GeCTe4 (#5), P = 2 GPa / PBE / volume per atom 28.4 Å³ per atom
Mn5ZnO8 (manganese zinc oxide) (#216) / PBE+U / highest spin moment of any atom 4.530 μB